Relaxed structures from a DFT study of interstitial Si in Ga7AlAs8 (F-43m)

They can include metastable forms and reference structures, such as a clean host or a free molecule. Learned potentials proposed many of the starting structures, and made any amorphous part.

A periodic cell (Al4As32Ga28Si), relaxed in HSE06 with forces of up to 0.14 eV/Å left:
65
Lattice="0 11.3396 0 -11.3396 0 0 0 0 11.3396" pbc="T T T"
Ga -5.689 5.614 0.043
Ga -2.89 8.562 0.008
Ga -8.485 2.864 0.813
As -4.363 10.079 1.255
As -1.368 1.445 1.387
As -4.212 4.256 1.447
As -7.065 7.117 1.403
As -1.408 7.153 1.39
As -9.858 9.992 1.385
As -10.023 4.44 1.605
As -6.857 1.447 1.865
Ga -2.853 11.337 2.732
Ga -2.809 5.731 2.818
Ga -11.316 8.579 2.787
Ga -5.607 8.583 2.753
Ga -0.036 2.846 2.897
Ga -8.455 5.766 2.898
Ga -8.478 11.316 2.94
Ga -5.471 2.934 3.091
As -9.933 7.139 4.224
As -4.249 7.142 4.215
As -1.438 9.956 4.191
As -9.93 1.429 4.277
As -4.112 1.396 4.326
As -7.061 4.322 4.308
As -1.431 4.293 4.259
As -7.045 9.874 4.271
Al -0.033 0 5.632
Ga -11.337 5.717 5.64
Ga -8.473 8.444 5.633
Ga -2.829 8.54 5.643
Ga -8.473 2.837 5.663
Ga -2.777 2.852 5.694
Al -5.639 5.743 5.674
Ga -5.638 11.337 5.653
As -9.983 9.802 6.931
As -9.906 4.296 7.027
As -4.194 4.315 7.028
As -7.059 1.41 7.064
As -1.422 1.414 7.07
As -7.066 7.1 7.106
As -1.427 7.11 7.069
As -4.239 9.926 7.1
Ga -8.544 11.164 8.269
Ga -5.571 2.879 8.422
Ga -0.057 2.923 8.371
Ga -2.826 0.009 8.517
Ga -8.526 5.696 8.479
Ga -2.826 5.702 8.505
Ga -5.65 8.5 8.527
Ga -0.017 8.508 8.496
As -10.038 1.302 9.522
As -7.084 4.24 9.824
As -4.229 1.462 9.905
As -1.401 4.276 9.908
As -9.921 7.109 9.915
As -4.27 7.058 9.949
As -7.116 9.93 9.859
As -1.404 9.936 9.928
Si -7.888 1.938 10.182
Al -5.952 0.3 11.197
Ga -11.273 0.054 11.279
Ga -2.807 2.851 11.331
Al -0.015 5.718 11.311
Ga -8.481 8.521 11.31

A periodic cell (Al4As32Ga28Si, charge +4), relaxed in DD-RSH-CAM:
65
Lattice="0 11.3396 0 -11.3396 0 0 0 0 11.3396" pbc="T T T"
Ga -5.713 5.659 0
Al -5.741 11.332 0.004
As -7.137 1.423 1.42
As -1.462 1.413 1.405
As -4.323 4.219 1.392
As -9.939 4.291 1.402
As -7.122 7.078 1.402
As -1.451 7.111 1.403
As -9.955 9.93 1.404
As -4.259 9.944 1.39
Ga -11.244 2.729 2.723
Ga -2.875 5.628 2.701
Ga -5.789 8.614 2.72
Ga -2.872 0.01 2.826
Ga -5.717 2.833 2.827
Ga -8.535 5.703 2.835
Ga -0.04 8.53 2.803
Ga -8.544 11.337 2.824
As -4.339 1.385 4.217
As -1.424 4.227 4.225
As -9.956 7.127 4.207
As -1.452 9.931 4.222
As -9.944 1.398 4.282
As -7.124 4.271 4.28
As -4.36 7.025 4.309
As -7.122 9.931 4.258
Ga -2.889 2.703 5.609
Ga -8.535 8.499 5.632
Al -0.064 0 5.67
Ga -8.549 2.831 5.702
Ga -11.221 5.676 5.66
Si -5.812 5.658 5.674
Al -2.78 5.658 5.678
Ga -2.875 8.634 5.707
Ga -5.713 11.333 5.676
As -4.379 4.286 7.049
As -9.94 9.934 7.041
As -7.136 1.399 7.076
As -1.466 1.416 7.096
As -9.967 4.218 7.117
As -7.123 7.052 7.061
As -1.425 7.111 7.109
As -4.323 9.941 7.118
Ga -0.057 2.816 8.517
Ga -8.55 5.634 8.504
Ga -5.719 8.506 8.501
Ga -8.557 11.336 8.517
Ga -2.876 11.338 8.506
Ga -5.808 2.716 8.619
Ga -2.889 5.725 8.633
Ga -11.242 8.611 8.604
As -9.972 1.415 9.919
As -4.277 1.386 9.948
As -1.466 4.237 9.918
As -7.136 4.26 9.934
As -9.946 7.051 9.938
As -4.339 7.119 9.949
As -7.135 9.916 9.912
As -1.463 9.927 9.919
Ga -8.556 2.818 11.337
Ga -2.876 2.829 11.336
Al -0.064 5.661 11.335
Ga -8.543 8.511 11.335
Ga -2.871 8.507 11.324
Ga -0.033 11.337 11.333

A periodic cell (Al4As32Ga28Si, charge +3, net moment 1 μB), relaxed in DD-RSH-CAM:
65
Lattice="0 11.3396 0 -11.3396 0 0 0 0 11.3396" pbc="T T T"
Ga -8.555 2.824 0.001
Al -0.043 5.662 0.002
Al -5.729 11.33 0.004
As -7.13 1.425 1.415
As -1.463 1.407 1.402
As -4.317 4.228 1.388
As -9.949 4.272 1.412
As -7.136 7.085 1.39
As -1.447 7.109 1.397
As -9.956 9.931 1.404
As -4.287 9.927 1.407
Ga -2.876 5.642 2.716
Ga -8.547 0.006 2.822
Ga -11.283 2.734 2.752
Ga -5.707 2.835 2.829
Ga -8.542 5.7 2.82
Ga -0.039 8.527 2.808
Ga -5.806 8.572 2.762
Ga -2.878 11.338 2.815
As -4.322 1.386 4.221
As -1.421 4.215 4.219
As -9.953 7.12 4.213
As -7.137 9.944 4.25
As -1.448 9.938 4.225
As -9.945 1.4 4.272
As -7.123 4.281 4.272
As -4.368 7.055 4.28
Ga -2.881 2.707 5.635
Ga -8.542 8.513 5.634
Ga -8.545 2.828 5.693
Ga -11.24 5.673 5.661
Si -5.801 5.667 5.667
Al -2.787 5.663 5.671
Ga -2.876 8.619 5.693
Ga -5.719 11.337 5.667
Al -0.044 11.332 5.672
As -7.138 1.398 7.074
As -1.449 1.398 7.098
As -9.955 4.223 7.111
As -4.376 4.266 7.067
As -7.123 7.061 7.053
As -1.422 7.115 7.12
As -9.949 9.922 7.061
As -4.317 9.947 7.107
Ga -2.876 0 8.512
Ga -0.047 2.818 8.515
Ga -8.545 5.642 8.507
Ga -5.707 8.505 8.499
Ga -8.556 11.333 8.509
Ga -5.799 2.748 8.586
Ga -2.882 5.698 8.627
Ga -11.283 8.583 8.6
As -9.964 1.414 9.92
As -4.287 1.398 9.936
As -1.448 4.236 9.936
As -7.138 4.26 9.936
As -9.945 7.063 9.934
As -4.322 7.113 9.947
As -7.13 9.919 9.909
As -1.463 9.932 9.928
Ga -0.035 0 11.334
Ga -2.876 2.823 11.334
Ga -5.718 5.667 11.337
Ga -8.547 8.513 11.328
Ga -2.877 8.518 11.335

A periodic cell (Al4As32Ga28Si, charge +2), relaxed in DD-RSH-CAM:
65
Lattice="0 11.3396 0 -11.3396 0 0 0 0 11.3396" pbc="T T T"
Al -11.293 5.713 0.03
Ga -8.491 8.515 0.003
As -7.092 1.438 1.431
As -1.438 1.42 1.43
As -4.245 4.23 1.428
As -9.92 4.255 1.42
As -7.069 7.089 1.413
As -1.41 7.086 1.42
As -9.918 9.937 1.411
As -4.229 9.914 1.43
Si -4.133 1.529 1.555
Ga -8.526 5.709 2.825
Ga -11.295 8.479 2.825
Ga -11.33 2.859 2.86
Ga -2.808 5.677 2.859
Ga -5.672 8.496 2.852
Ga -8.51 11.334 2.851
Ga -5.845 2.975 2.959
Ga -2.692 11.157 2.962
As -4.239 1.426 4.23
As -7.097 9.909 4.247
As -9.929 1.413 4.256
As -1.399 4.269 4.261
As -9.911 7.095 4.272
As -4.254 7.076 4.256
As -7.171 4.369 4.366
As -1.294 9.834 4.367
Al -11.295 0.018 5.725
Ga -8.531 2.817 5.696
Ga -2.801 2.865 5.67
Ga -11.326 5.68 5.68
Al -5.648 5.71 5.724
Ga -8.498 8.508 5.689
Ga -2.85 8.475 5.695
Ga -5.693 11.312 5.657
As -7.071 1.419 7.078
As -1.414 1.427 7.085
As -9.907 4.27 7.091
As -4.24 4.252 7.085
As -7.074 7.11 7.109
As -1.397 7.099 7.09
As -9.896 9.931 7.109
As -4.246 9.934 7.08
Ga -8.491 0.011 8.514
Ga -11.298 2.825 8.475
Ga -5.675 2.85 8.49
Ga -8.498 5.69 8.509
Ga -2.841 5.706 8.475
Ga -11.317 8.508 8.508
Ga -5.655 8.514 8.514
Ga -2.816 11.332 8.49
As -1.298 4.368 9.836
As -9.924 1.422 9.936
As -4.248 1.418 9.915
As -7.093 4.249 9.909
As -9.904 7.102 9.935
As -4.243 7.082 9.936
As -7.08 9.925 9.916
As -1.418 9.913 9.908
Ga -2.708 2.959 11.143
Ga -8.514 2.858 11.328
Ga -5.693 5.664 11.312
Ga -2.808 8.492 11.328
Al -5.688 11.32 11.33
Ga -0.005 11.313 11.312

A periodic cell (Al4As32Ga28Si, charge +1, net moment 1 μB), relaxed in DD-RSH-CAM:
65
Lattice="0 11.3396 0 -11.3396 0 0 0 0 11.3396" pbc="T T T"
Al -5.793 11.209 0.118
As -1.381 1.445 1.375
As -7.095 1.504 1.42
As -9.888 4.288 1.389
As -4.214 4.281 1.378
As -7.046 7.133 1.377
As -1.366 7.106 1.391
As -4.154 9.909 1.415
As -9.864 9.95 1.376
Si -7.329 9.656 1.673
Ga -2.765 0.031 2.815
Ga -5.629 2.893 2.813
Ga 0.001 2.891 2.796
Ga -8.486 5.712 2.813
Ga -2.764 5.657 2.798
Ga -11.286 8.515 2.812
Ga -8.597 0.252 2.918
Ga -5.396 8.402 2.921
As -4.21 1.449 4.198
As -7.063 4.291 4.217
As -1.398 4.255 4.249
As -9.906 7.094 4.233
As -7.049 9.948 4.191
As -1.368 9.936 4.219
As -10.026 1.522 4.352
As -4.136 6.967 4.355
Ga -5.604 0.052 5.64
Ga -11.322 5.678 5.649
Ga -8.487 8.514 5.615
Ga -2.821 2.838 5.662
Ga -8.469 2.89 5.664
Al -5.674 5.624 5.703
Ga -2.767 8.527 5.665
Al -0.031 11.327 5.701
As -7.045 1.446 7.043
As -7.066 7.108 7.036
As -9.889 9.937 7.04
As -4.212 9.949 7.045
As -1.425 1.42 7.095
As -4.242 4.228 7.098
As -9.92 4.257 7.064
As -1.403 7.077 7.069
Ga -8.484 0.033 8.433
Ga -8.471 5.657 8.433
Ga -5.629 8.512 8.431
Ga 0 8.527 8.435
Ga -2.861 0.027 8.526
Ga -11.332 2.84 8.488
Ga -5.632 2.793 8.531
Ga -2.824 5.665 8.49
As -10.024 6.972 9.803
As -7.093 9.904 9.823
As -9.873 1.446 9.878
As -1.429 4.23 9.908
As -7.046 4.28 9.88
As -4.211 7.131 9.879
As -1.38 9.952 9.878
As -4.336 1.317 10.008
Ga -8.594 8.405 11.075
Ga -11.316 0.051 11.275
Ga -2.863 2.797 11.301
Ga -8.486 2.893 11.291
Al -0.032 5.624 11.338
Ga -5.604 5.683 11.273
Ga -2.762 8.512 11.295

A periodic cell (Al4As32Ga28Si), relaxed in DD-RSH-CAM:
65
Lattice="0 11.3396 0 -11.3396 0 0 0 0 11.3396" pbc="T T T"
Ga -5.693 5.609 0.046
Ga -2.893 8.563 0.006
Ga -8.484 2.864 0.814
As -4.367 10.085 1.246
As -1.365 1.444 1.386
As -4.21 4.256 1.446
As -7.063 7.118 1.403
As -1.407 7.155 1.387
As -9.856 9.995 1.383
As -10.032 4.447 1.596
As -6.846 1.442 1.861
Ga -5.605 8.585 2.749
Ga -2.854 11.337 2.727
Ga -2.808 5.733 2.817
Ga -11.315 8.582 2.784
Ga -0.037 2.847 2.896
Ga -8.455 5.766 2.894
Ga -8.477 11.316 2.938
Ga -5.465 2.937 3.095
As -9.935 7.139 4.22
As -4.253 7.141 4.216
As -1.438 9.958 4.189
As -9.933 1.426 4.279
As -4.108 1.391 4.327
As -7.06 4.325 4.309
As -1.433 4.294 4.26
As -7.044 9.871 4.27
Al -0.036 0 5.631
Ga -11.337 5.719 5.639
Ga -8.471 8.439 5.633
Ga -2.829 8.54 5.643
Ga -8.472 2.834 5.663
Ga -2.776 2.852 5.697
Al -5.64 5.744 5.675
Ga -5.638 11.337 5.651
As -9.989 9.8 6.924
As -9.903 4.298 7.024
As -4.199 4.318 7.027
As -7.057 1.409 7.067
As -1.418 1.41 7.073
As -7.062 7.098 7.11
As -1.428 7.109 7.07
As -4.24 9.926 7.1
Ga -8.546 11.162 8.265
Ga -5.577 2.88 8.426
Ga -0.056 2.929 8.371
Ga -2.826 0.006 8.52
Ga -8.527 5.694 8.485
Ga -2.828 5.703 8.507
Ga -5.646 8.5 8.531
Ga -0.019 8.509 8.498
As -10.035 1.308 9.523
As -7.095 4.234 9.838
As -4.231 1.46 9.908
As -1.401 4.278 9.91
As -9.924 7.108 9.919
As -7.115 9.934 9.86
As -1.402 9.937 9.934
As -4.273 7.053 9.954
Si -7.88 1.927 10.177
Al -5.949 0.296 11.197
Ga -11.268 0.06 11.278
Ga -2.807 2.85 11.333
Al -0.021 5.722 11.308
Ga -8.48 8.521 11.312

A periodic cell (Al4As32Ga28Si, charge +1, net moment 1 μB), relaxed in HSE06 with forces of up to 0.18 eV/Å left:
65
Lattice="0 11.3396 0 -11.3396 0 0 0 0 11.3396" pbc="T T T"
Ga -2.785 2.831 0.031
Al -0.033 5.701 0.015
Ga -8.481 8.446 0.036
Ga -2.847 8.545 0.034
Ga -5.616 5.643 0.095
Ga -11.278 11.295 0.058
Ga -8.57 2.942 0.304
As -4.312 10.014 1.339
As -1.368 1.416 1.437
As -1.423 7.117 1.432
As -4.202 4.214 1.478
As -9.999 4.374 1.545
As -7.044 7.08 1.46
As -9.861 9.894 1.458
As -7.068 1.444 1.551
Ga -5.612 8.539 2.812
Ga -2.846 11.316 2.806
Ga -11.33 2.813 2.895
Ga -5.611 2.828 2.935
Ga -8.461 5.698 2.903
Ga -2.808 5.679 2.857
Ga -11.327 8.5 2.852
Ga -8.481 11.315 2.907
As -4.233 7.103 4.25
As -1.423 9.92 4.236
As -9.906 1.402 4.296
As -4.209 1.384 4.308
As -7.062 4.244 4.295
As -1.392 4.256 4.272
As -9.918 7.079 4.273
As -7.043 9.891 4.271
Ga -8.493 2.832 5.7
Ga -2.768 2.805 5.668
Ga -11.314 5.655 5.694
Al -5.659 5.702 5.651
Ga -8.46 8.447 5.653
Ga -2.807 8.494 5.674
Ga -5.616 11.257 5.707
Al -0.033 11.336 5.652
As -4.126 4.354 6.996
As -9.998 9.805 6.978
As -7.063 1.392 7.125
As -1.383 1.413 7.117
As -9.893 4.247 7.105
As -7.062 7.058 7.111
As -1.389 7.078 7.095
As -4.202 9.874 7.137
Ga -5.425 2.94 8.406
Ga -8.569 11.053 8.406
Ga -11.31 2.849 8.502
Ga -8.494 5.651 8.52
Ga -2.769 5.684 8.545
Ga -5.611 8.419 8.525
Ga -11.331 8.457 8.538
Ga -2.785 11.319 8.521
Si -7.417 1.698 9.662
As -9.864 1.426 9.924
As -4.195 1.427 9.925
As -1.383 4.236 9.938
As -9.906 7.056 9.949
As -7.071 9.805 9.905
As -1.367 9.917 9.938
As -7.063 4.224 9.959
As -4.21 7.043 9.967
Al -5.818 0.117 11.235

A periodic cell (Al4As32Ga28Si, charge +1, net moment 1 μB), relaxed in DD-RSH-CAM with forces of up to 0.17 eV/Å left:
65
Lattice="0 11.3396 0 -11.3396 0 0 0 0 11.3396" pbc="T T T"
Ga -2.784 2.829 0.032
Al -0.037 5.704 0.013
Ga -8.48 8.447 0.036
Ga -2.849 8.547 0.033
Ga -5.617 5.638 0.093
Ga -11.274 11.297 0.056
Ga -8.579 2.947 0.304
As -4.315 10.019 1.333
As -1.366 1.414 1.436
As -1.423 7.117 1.428
As -7.068 1.444 1.541
As -4.202 4.211 1.478
As -10.009 4.383 1.545
As -7.042 7.079 1.459
As -9.86 9.893 1.458
Ga -5.613 8.542 2.809
Ga -2.847 11.318 2.805
Ga -11.33 2.813 2.896
Ga -5.611 2.825 2.934
Ga -8.46 5.698 2.904
Ga -2.808 5.679 2.855
Ga -11.326 8.5 2.852
Ga -8.48 11.314 2.906
As -4.237 7.103 4.25
As -1.422 9.923 4.236
As -9.907 1.398 4.3
As -4.209 1.381 4.31
As -7.059 4.244 4.298
As -1.392 4.257 4.271
As -9.919 7.078 4.274
As -7.041 9.892 4.273
Al -5.661 5.706 5.647
Al -0.036 11.338 5.649
Ga -8.49 2.829 5.704
Ga -2.767 2.805 5.668
Ga -11.314 5.655 5.695
Ga -8.46 8.447 5.653
Ga -2.807 8.495 5.674
Ga -5.617 11.259 5.711
As -4.126 4.364 6.987
As -10.008 9.806 6.969
As -7.064 1.39 7.136
As -1.379 1.41 7.116
As -9.892 4.246 7.106
As -7.06 7.055 7.11
As -1.39 7.079 7.094
As -4.202 9.874 7.14
Ga -5.423 2.947 8.401
Ga -8.578 11.053 8.401
Ga -11.305 2.846 8.505
Ga -8.491 5.647 8.523
Ga -2.768 5.683 8.545
Ga -5.611 8.42 8.527
Ga -11.33 8.457 8.539
Ga -2.785 11.319 8.523
Si -7.405 1.69 9.67
As -9.854 1.425 9.926
As -4.201 1.426 9.926
As -1.378 4.237 9.941
As -7.071 9.814 9.906
As -1.365 9.917 9.939
As -7.065 4.214 9.961
As -4.21 7.04 9.97
As -9.907 7.052 9.952
Al -5.814 0.115 11.237

A periodic cell (Al4As32Ga28Si, charge +1, atomic moments summing to 0.5 μB), relaxed in r2SCAN:
65
Lattice="0 11.3396 0 -11.3396 0 0 0 0 11.3396" pbc="T T T"
Ga -2.794 2.82 0.031
Al -0.042 5.683 0.02
Ga -8.498 8.432 0.032
Ga -2.856 8.527 0.037
Ga -5.629 5.643 0.081
Ga -11.298 11.278 0.062
Ga -8.56 2.925 0.299
As -4.324 9.99 1.345
As -1.384 1.398 1.438
As -1.437 7.097 1.436
As -4.22 4.209 1.465
As -10.01 4.342 1.54
As -7.063 7.062 1.457
As -9.877 9.881 1.456
As -7.076 1.424 1.559
Ga -5.635 8.52 2.816
Ga -2.855 11.297 2.808
Ga -5.621 2.821 2.93
Ga -0.005 2.791 2.897
Ga -8.48 5.675 2.9
Ga -2.827 5.665 2.857
Ga -0.003 8.488 2.85
Ga -8.498 11.3 2.909
As -4.251 7.091 4.249
As -1.438 9.902 4.24
As -9.92 1.384 4.298
As -4.214 1.378 4.297
As -7.072 4.231 4.296
As -1.405 4.242 4.268
As -9.928 7.067 4.269
As -7.06 9.877 4.278
Ga -8.51 2.822 5.693
Ga -2.781 2.794 5.669
Ga -11.333 5.649 5.685
Al -5.663 5.68 5.658
Ga -8.481 8.436 5.661
Ga -2.826 8.481 5.675
Ga -5.628 11.259 5.692
Al -0.042 11.317 5.656
As -4.153 4.319 7.017
As -10.008 9.798 6.995
As -7.074 1.38 7.108
As -1.397 1.397 7.111
As -9.915 4.239 7.098
As -7.072 7.042 7.107
As -1.403 7.068 7.095
As -4.222 9.872 7.128
Ga -5.461 2.902 8.428
Ga -8.561 11.047 8.41
Ga -11.336 2.839 8.499
Ga -8.511 5.644 8.515
Ga -2.783 5.669 8.54
Ga -5.623 8.411 8.518
Ga -0.006 8.443 8.544
Ga -2.795 11.304 8.516
Si -7.461 1.676 9.675
As -9.893 1.414 9.922
As -4.194 1.407 9.93
As -1.398 4.228 9.94
As -7.078 9.788 9.914
As -1.384 9.901 9.94
As -7.075 4.227 9.955
As -9.921 7.04 9.951
As -4.218 7.039 9.959
Al -5.818 0.104 11.238

A periodic cell (Al4As32Ga28Si, charge +1, atomic moments summing to 0.5 μB), relaxed in r2SCAN:
65
Lattice="0 11.3396 0 -11.3396 0 0 0 0 11.3396" pbc="T T T"
Al -5.566 0.101 0.147
As -7.221 1.426 1.406
As -1.44 1.385 1.405
As -9.968 4.232 1.402
As -4.29 4.234 1.405
As -1.439 7.043 1.402
As -7.133 7.063 1.392
As -4.246 9.78 1.405
As -9.948 9.882 1.394
Si -3.994 1.664 1.79
Ga -0.024 2.824 2.843
Ga -2.848 5.647 2.84
Ga -8.574 5.677 2.811
Ga -11.335 8.438 2.811
Ga -5.708 8.431 2.828
Ga -8.576 11.309 2.829
Ga -5.962 2.93 2.89
Ga -2.745 11.039 2.888
As -4.256 1.419 4.223
As -1.431 4.241 4.245
As -7.128 9.884 4.208
As -9.968 1.388 4.253
As -7.211 4.344 4.338
As -4.286 7.041 4.25
As -9.943 7.07 4.26
As -1.329 9.799 4.339
Ga -5.731 11.279 5.629
Ga -8.566 2.796 5.677
Ga -2.831 2.842 5.666
Al -5.693 5.683 5.711
Ga -0.021 5.653 5.665
Ga -2.88 8.443 5.674
Ga -8.522 8.49 5.673
Al -11.328 11.32 5.711
As -7.109 1.399 7.054
As -1.442 1.401 7.068
As -9.942 4.244 7.074
As -4.273 4.229 7.066
As -7.107 7.099 7.107
As -1.429 7.072 7.074
As -9.913 9.905 7.107
As -4.271 9.903 7.054
Ga -5.706 2.824 8.464
Ga -0.001 2.799 8.454
Ga -8.529 5.665 8.495
Ga -2.875 5.67 8.451
Ga -5.712 8.531 8.524
Ga -0.006 8.482 8.496
Ga -8.483 11.303 8.526
Ga -2.849 11.31 8.465
As -1.351 4.322 9.823
As -9.972 1.38 9.888
As -4.262 1.412 9.864
As -7.138 4.214 9.893
As -4.292 7.041 9.883
As -9.919 7.091 9.921
As -1.46 9.874 9.89
As -7.02 9.994 9.993
Ga -2.767 2.912 11.133
Ga -8.6 2.821 11.292
Ga -5.751 5.649 11.298
Al -11.329 5.681 11.332
Ga -2.849 8.407 11.289
Ga -8.49 8.524 11.305
Ga -0.026 11.257 11.3
